Calculated properties

According to WC, TaV2NbO10 (Amm2) (remark: doubtful: the cell and its end members may not have kept one structure) has an enthalpy of mixing ΔH_mix from the Amm2 end members Ta3NbO10 and V3NbO10 of 11.37 meV/atom.